amorphous InGaZnO_x (In/Ga/Zn molar ratio 1/4/1), In atom (bonded to 6 O; 3.95 Å from the defect) at an O vacancy with one H 3.1 Å away (charge -1; as H on metal; the missing O was bonded to 3 Ga; the metals nearest to the vacant site are Ga at 1.6 Å, Ga at 2.3 Å, Ga at 2.6 Å, Ga at 3.0 Å and Zn at 3.2 Å); r2SCAN meta-GGA (remark: such values missed their lab check, which had only other elements; a learned potential made the glass; it may ionize in a larger cell; metals trap two of the electrons, and in HSE06 such forms are almost never as stable as charge +1; includes a lasting rearrangement of the glass); C_Q(¹¹⁵In): 329 MHz; electric field gradient asymmetry parameter: 0.67
hexagonal titanium [P6$_{3}$/mmc], free-standing (10$\bar{1}$1) nanofilm (thickness 1.78 nm), atomic layers: 16, termination: Ti (both surfaces), as-cut outer layer spacing: 0.37 Å; PBEsol on rescaled r²SCAN geometries (remark: this method missed its lab check on elements' work functions); work function Φ: 4.20 eV
(101)-oriented alpha-cristobalite SiO$_{2}$ with 4.9 Q3 Si-OH surface sites per nm², band of the bend of OH bonded to Si (the higher in wavenumber of 2 such; one mode per cell) at the reacting site after the step Mg-O-H* + Hf(NMe2)4 → Mg-O-Hf(NMe2)3* + HNMe2 (earlier: MgCp2 binds at O-H and loses Cp as CpH, then H2O replaces the grafted group's Cp with OH, releasing CpH), cell covering 1.6 square nanometres; GGA-PBEsol (remark: such values missed their lab check in r2SCAN+rVV10; the product may have lower forms); harmonic wavenumber: 1199 cm⁻¹
ZnSnO$_{3}$ with an amorphous structure, reaction Sn-O + NH3 → Sn-NH2 + H-O of one molecule with one Sn-O bond, mean from a sample of 3 typical bonds; r²SCAN+rVV10 (remark: barely checked against measurements; a learned potential made the glass; probably about 0.2 eV too low, to judge by coupled cluster on molecules; the search is unsure in glasses with a metal; at some sites the attacked bond doesn't fully break; a higher saddle may lie on the way; at some sites the energy may include a settling of the glass; at some sites it includes a lasting rearrangement of the glass); saddle-point energy (isolated molecule + pristine glass taken as zero): 2.31 eV